Calculated properties

Crystal & Case & Functional & Mo-N WBO (bond to leaving group) & Charge of the central Mo in Knizia's intrinsic atomic orbital scheme [e] & net atomic charge of the leaving N from IAO population analysis [e] \\
\hline
second transition structure for Mo-N bond cleavage by HCl in aqueous solution, MoO₂(OH)-NHMoO₂OH cluster for the oxidised surface of a nitride of Mo & 3 further explicit waters, etchant at 1 mol/L, its parts already together, a path on which the metal first binds the new group; at this point: Mo-N breaks and H transfer & ωB97M-V/SMD//B3LYP-D4 & 0.31 & 1.77 & -0.91 \\